{"compound": "CsAgCl2", "space_group": "Cmcm", "method": "r²SCAN+rVV10", "wavenumber of the softest optical phonon [1/cm]": 32, "ω_min of the polar optical modes [1/cm]": 71, "negative-permittivity bandwidth in the 30–330 cm⁻¹ range [1/cm]": 1}
{"compound": "PbBi2Po2S2", "space_group": "R-3m", "method": "r²SCAN+rVV10", "wavenumber of the softest optical phonon [1/cm]": 25, "max. Gamma-point phonon frequency (incl. LO/TO splitting) [1/cm]": 229}